Calculated properties

[RPBE on r2SCAN+rVV10 geometries] isolated Rh atom on suspended defect-free graphene, strained 6% biaxially in tension (remark: the same calculation in r2SCAN+rVV10 missed its lab check): binding energy at the global-minimum site with respect to the free atom, positive if bound = 1.53 eV, ETS (through-sheet penetration, free atom = 0) = 2.93 eV
[LAK] hcp caesium, r2SCAN structure: mean Fermi velocity vF = 6.29 ×10⁵ m/s
[rev-vdW-DF2] the reaction CNH* → CN* + H* on Al/Ni-terminated NiAl(110): N-H bond length in the transition state (breaking bond) = 1.49 angstrom, magnitude of the imaginary vibrational wavenumber at the saddle point, slab kept rigid = 1158 1/cm, Q_ads^TS (Bader, net) = -1.52 e, ΔE_ZPE‡ for the forward reaction = -0.17 eV
[hybrid DFT (HSE06)] diamond cubic Si in Fd-3m, B on Si's site next to Ga on Si's site, in its lowest form at each charge (remark: the pair may not be bound): ΔEf (q = -2, EF = E_VBM) at a hydrostatic volume change ΔV/V0 = -1.5% = -136 meV, ΔEf (q = -2, EF = E_VBM) at a hydrostatic volume change ΔV/V0 = +1.5% = 127 meV, ΔEf at -2% biaxial strain in the (001) plane, lowest-energy defect orientation, q = -2, EF = E_VBM = -424 meV, ΔEf at +2% biaxial strain in the (001) plane, lowest-energy defect orientation, q = -2, EF = E_VBM = -131 meV, ΔE_form (-1% strain, uniaxial stress ∥ [110], q = -2, EF at VBM, most stable orientation) = -203 meV, ΔE_form (+1% strain, uniaxial stress ∥ [110], q = -2, EF at VBM, most stable orientation) = -32 meV
[DD-PBE0] N on O's site in amorphous In-Zn oxide (In:Zn = 2:1), at an O site originally bonded to In at 2.05 Å, In at 2.11 Å, In at 2.13 Å (remark: a learned potential made the glass; not checked against measurements, and a related check on crystals missed; one site in one model): (+1/-1) level's depth below the conduction band minimum = 0.78 eV, (+1/-1) level relative to the valence band maximum = 1.84 eV
[HSE06//r2SCAN+rVV10] initially bare monoclinic ZrO2(-111), after adsorbing 10.5 HCl per nm², 1.33 nm² cell (remark: a rebuilt layer, which a real surface needn't reach): modification-induced vacuum level shift, measured against the potential deep inside the slab = 0.64 eV
[ωB97M-V without VV10//ωB97X-D3(BJ)] gaseous Mg(NMe2), name: (dimethylamido)magnesium (remark: not checked against measurements): static electronic polarizability (αxx + αyy + αzz)/3 = 13.3 Å^3
[r2SCAN+rVV10//rev-vdW-DF2] the reaction Mo(PF3)6* → Mo(PF3)5* + PF3* on Si-terminated tetragonal MoSi2(112) precovered with 15.7 Si per nm², 1.65 nm² cell (remark: the same calculation in rev-vdW-DF2 missed its lab check on clean surfaces' barriers; the surface itself rearranges; the layer rearranges into a lower form than its reference; the search may have missed a lower arrangement of the layer; the layer is metastable; the clean surface's cell may differ in width): transition-state energy relative to that on the clean surface, both referenced to the gas phase = -0.88 eV
[r2SCAN+rVV10] amorphous InGaZnO4 with 6.9 OH groups/nm², Cl atom (in Cl3HOTa; bonded to Ta) of the adsorbed product of the step O-TaCl4* + H2O → O-TaCl3(OH)* + HCl (earlier: TaCl5 binds at O-H and loses Cl as HCl), coverage 0.86 per nm² (remark: one small patch, and a learned potential made the glass; the surface is metastable, as it has a lower form; the product may have lower forms): Cl-Ta bond distance = 2.33 angstrom, vertical position with respect to the top non-H surface atom prior to adsorption = 1.8 angstrom
[LAK on r2SCAN geometries] amorphous In-Ga-Zn-O (In:Ga:Zn = 10:1:1), O atom (bonded to 4 In; 3.00 Å from the defect) at an O vacancy (charge 0; the missing O was bonded to 3 In; nearest metals In at 1.4 Å, In at 2.1 Å, In at 2.2 Å, In at 3.2 Å and In at 3.6 Å) (remark: such values missed their lab check; a learned potential made the glass): oxygen-17 quadrupolar coupling C_Q = -1.27 MHz
[r2SCAN+rVV10] amorphous Al2O3 with 7.2 F per nm², surface Al atom (bonded to F and 3 O, and to 2 F of the adsorbate; 3.4 Å below the adsorbate-free surface's top heavy atom) beside intact adsorbed WF6, coverage 0.90 per nm² (remark: one small patch, and a learned potential made the glass; the surface is metastable, as it has a lower form; a bond of the surface opens): Al-F bond distance = 1.77 angstrom, minimum Al–O bond length = 1.80 angstrom, largest bond length d(Al–O) = 1.89 angstrom, closest Al–F contact distance to the adsorbate = 1.88 angstrom, maximum Al–F bond distance to the adsorbate = 2.00 angstrom
[DFT (r2SCAN)] cubic RuAl (ruthenium monoaluminide) in Pm-3m, #221, O_i center (remark: not checked against measurements): relative formation energy of O (most stable site = 0) under extreme Ru-rich conditions, at which a native defect forms at no energy cost = 0.00 eV, relative formation energy of O (most stable site = 0) under extreme Al-rich conditions, at which a native defect forms at no energy cost = 0.00 eV, ΔEf relative to the most stable O site (midpoint chemical potentials) = 0.00 eV
[ωB97M-V/SMD//B3LYP-D4 with no outer waters] aqueous [Ti(C10H12N2O8)(H2O)], distorted pentagonal bipyramidal, singlet, ligand bound by 2 amine N and 4 carboxyl O; ligand, in any protonation state: ethylenediaminetetraacetate: intrinsic atomic orbital partial charge on titanium = 1.48 e, intrinsic atomic orbital charge on the ethylenediaminetetraacetate ligand = -1.71 e, q_IAO(H2O ligand) = 0.23 e, intrinsic atomic orbital (IAO) charge of the most positive hydrogen = 0.444 e
[optB88-vdW//rev-vdW-DF2] CH2CH* → C2H2* + H* on Mo(111) (remark: not checked against measurements): energy of reaction with all species adsorbed separately = -0.65 eV
[rev-vdW-DF2] O in place of one N atom in the top plane of the N-terminated ε-TaN(10-11) surface: vertical offset of O above the highest atoms of the clean substrate = 0.01 angstrom, off-site relaxation distance of oxygen = 0.04 angstrom, nearest O–Ta separation = 2.02 angstrom, q_Bader(O) = -1.22 e, maximum atomic displacement d_max in the host = 0.06 angstrom
[rev-vdW-DF2//r2SCAN+rVV10] hydroxylated monoclinic HfO2(-111) with 2.3×10¹⁴ cm⁻² terminal and 2.3×10¹⁴ cm⁻² bridging OH groups, reaction O-H* + SiH2(NEt2)2 → O-SiH2(NEt2)* + HNEt2 (first ligand exchange), 1.31 nm² cell (remark: not checked against measurements; the reference surface relaxed to a lower form): precursor-state adsorption energy before reaction (negative = bound) = -1.03 eV, energy of reaction between isolated reactants and isolated products = -0.13 eV, ΔE_rxn from the separated reactants to the separated products, at the most favourable site found = -1.30 eV
[scalar-relativistic CCSD(T)] an isolated pair of neutral Li and Ir atoms, lowest electronic state found, head-on collision, by centre-of-mass energy (remark: not checked against measurements): apsis of the collision at 300 eV = 0.535 angstrom, apsis of the collision at 1000 eV = 0.3528 angstrom, apsis of the collision at 3000 eV = 0.2213 angstrom
[DFT (r2SCAN)] hcp Ru(0001) / Al-terminated θ-CuAl2(110) junction, listed from the bottom up, matched at 13:4 surface cells, strained by up to 0.8%, each crystal's close-packed rows turned from the last one's by 14° (remark: an idealized interface): interlayer spacing between the lower Ru and the upper CuAl2 = 1.98 angstrom, minimum Ru-Al interatomic distance, lower Ru to upper CuAl2 = 2.35 angstrom, minimum Ru-Cu interatomic distance, lower Ru to upper CuAl2 = 2.55 angstrom
[B2GP-PLYP-D3(BJ)//ωB97X-D3(BJ)] gaseous Co(CO)2, name: dicarbonylcobalt (remark: not checked against measurements; the double hybrid and the other functionals disagree; spin-contaminated; a ground state's spin is unsure): electron affinity (adiabatic) = -0.46 eV
[CCSD(T)//ωB97X-D3(BJ)] gas-phase dissociative ionization e⁻ + AsCl2(NHMe) → AsCl(NHMe)⁺ + Cl + 2 e⁻ (remark: not checked against measurements): thermochemical onset at 0 K = 10.32 eV
[ωB97M-V/SMD//B3LYP-D4] aqueous cleavage of the Si-O bond of Si(OSiH3)2(CH3)-OSiH3 (a cluster model of a low-k organosilicate) by water (helped by H2PO4⁻), 3 further explicit waters, etchant at 1 mol/L, associative path (remark: this method missed its lab check): electronic energy of the exit-channel complex relative to the separated-reactant asymptote = -31.8 kJ/mol
[PW6B95-D3(BJ)//ωB97X-D3(BJ)] the gas-phase silylation BCl3 + SiHCl3 → BCl2SiCl3 + HCl (remark: not checked against measurements): ΔH‡ (298 K, singlet path, vs. separated reactants) = 184.9 kJ/mol
[PBEsol on r2SCAN+rVV10 geometries] paired La_Hf and V_O at the 180° DW on (100) in o-Hf0.5Zr0.5O2 (Pca2_1), with the tetragonal pattern kept and the polar layers in register, cations ordered in planes that alternate along c, charge +1, defect at (0, 0, 0) and (0.25, -0.25, 0.25) of the non-polar parent's cell, 3-fold O site, one defect per 51 Å² of wall (remark: not checked against measurements; the defect changes its form as the wall passes; the defect's form is only metastable; uncorrected for its images' field, which can attract the wall): energy difference between the two domains (absolute value) = 0.445 eV
[hybrid DFT (HSE06)] Al2O3-covered Al0.25Ga0.75N(0001), Al atom (bonded to 6 O at 1.86 to 1.98 Å; 1.7 Å into the amorphous Al2O3 from the interface at the Ga face (0001) of Al0.25Ga0.75N) in a stack (remark: one small model of the interface; the glass has partly ordered): IAO-derived net atomic charge q(Al) in the ground state = 1.29 e